First-principles data

gaseous Ti(OEt)3 (name: triethoxotitanium) was studied in ωB97X-D3(BJ), where its Hirshfeld charge of the titanium atom equals 0.57 e, its Hirshfeld charge on each ethoxo ligand equals -0.19 e, its Hirshfeld atomic spin population of titanium equals 0.98 and its Hirshfeld spin population on each ethoxo ligand equals 0.01.
gaseous TiCl2(OMe)2⁺ (doublet, cation of: dichlorodimethoxotitanium) was studied in ωB97X-D3(BJ), where its Hirshfeld charge of the titanium atom equals 0.62 e, its net charge on each Cl atom from Hirshfeld population analysis equals -0.06 e, its lowest Hirshfeld group charge among the methoxy ligands equals 0.08 e, its highest Hirshfeld charge on a methoxy ligand equals 0.40 e, its Hirshfeld atomic spin population of titanium equals -0.01 and its spin population (Hirshfeld) of each chlorine atom equals 0.00.